SrAl2Si2 (P-3m1, no. 164) by isotropic Eliashberg theory in PBEsol → superconducting critical temperature T_c from the isotropic Eliashberg equations 0.0 K; vs observed: SrAl2Si2 (122 type): superconducting temperature 4.6 K (synthesized at high pressure)
LiLu2Te3 (Immm, no. 71) by isotropic Eliashberg theory in PBEsol → superconducting critical temperature T_c from the isotropic Eliashberg equations 0.0 K
ordered W0.5Mo0.5B (Amm2, no. 38) by isotropic Eliashberg theory in PBEsol → superconducting critical temperature T_c from the isotropic Eliashberg equations 4.6 K
Zr6CO2 (P-31m, no. 162) by isotropic Eliashberg theory in PBEsol → superconducting critical temperature T_c from the isotropic Eliashberg equations 13.7 K
Pt2CdBi (P-6m2, no. 187) by isotropic Eliashberg theory in PBEsol → superconducting critical temperature T_c from the isotropic Eliashberg equations 0.0 K
Th2ZnSi3 (P-6m2, no. 187) by isotropic Eliashberg theory in PBEsol → superconducting critical temperature T_c from the isotropic Eliashberg equations 0.1 K
PtPb2 (Pa-3, no. 205) by isotropic Eliashberg theory in PBEsol → superconducting critical temperature T_c from the isotropic Eliashberg equations 2.9 K
YThRh6H2 (Fm-3m, no. 225) by isotropic Eliashberg theory in PBEsol → superconducting critical temperature T_c from the isotropic Eliashberg equations 0.2 K
Th2Tl (I4/mcm, no. 140) by isotropic Eliashberg theory in PBEsol → superconducting critical temperature T_c from the isotropic Eliashberg equations 0.5 K
Mo4ReP5 (P-6m2) by isotropic Eliashberg theory in r2SCAN → superconducting critical temperature T_c from the isotropic Eliashberg equations 0.5 K
Pd3Cd (I4/mmm, no. 139) by isotropic Eliashberg theory in PBEsol → superconducting critical temperature T_c from the isotropic Eliashberg equations 0.0 K
TiCuAuZn (F-43m, no. 216) by isotropic Eliashberg theory in PBEsol → superconducting critical temperature T_c from the isotropic Eliashberg equations 0.4 K
ScNb2Ru3 (P-3m1, no. 164) by isotropic Eliashberg theory in PBEsol → superconducting critical temperature T_c from the isotropic Eliashberg equations 2.0 K
ScRhGeH (P4/nmm, no. 129) by isotropic Eliashberg theory in PBEsol → superconducting critical temperature T_c from the isotropic Eliashberg equations 1.2 K
SrMgRhH6 (F-43m, no. 216) by isotropic Eliashberg theory in PBEsol → superconducting critical temperature T_c from the isotropic Eliashberg equations 42.0 K
PdPtAl2 (Fm-3m, no. 225) by isotropic Eliashberg theory in PBEsol → superconducting critical temperature T_c from the isotropic Eliashberg equations 2.3 K
Tl7Se8 (Fm-3m, no. 225) by isotropic Eliashberg theory in r2SCAN → superconducting critical temperature T_c from the isotropic Eliashberg equations 4.7 K
Tc6CoGe (P-6m2, no. 187) by isotropic Eliashberg theory in PBEsol → superconducting critical temperature T_c from the isotropic Eliashberg equations 6.8 K
Cr3Si-type Mo3Sn by isotropic Eliashberg theory in r2SCAN → superconducting critical temperature T_c from the isotropic Eliashberg equations 1.3 K
IrCd4 (Im-3m, no. 229) by isotropic Eliashberg theory in PBEsol → superconducting critical temperature T_c from the isotropic Eliashberg equations 0.7 K
LaAuSi (I4_1md, no. 109) by isotropic Eliashberg theory in PBEsol → superconducting critical temperature T_c from the isotropic Eliashberg equations 3.4 K
RuSn2 (Fm-3m, no. 225) by isotropic Eliashberg theory in PBEsol → superconducting critical temperature T_c from the isotropic Eliashberg equations 8.0 K
LaPtSi (P-6m2, no. 187) by isotropic Eliashberg theory in PBEsol → superconducting critical temperature T_c from the isotropic Eliashberg equations 9.3 K; vs observed: LaPtSi (tI12, I41md): superconducting temperature 3.48 K
MgAl2Si2 (P-3m1) by isotropic Eliashberg theory in PBEsol → superconducting critical temperature T_c from the isotropic Eliashberg equations 0.2 K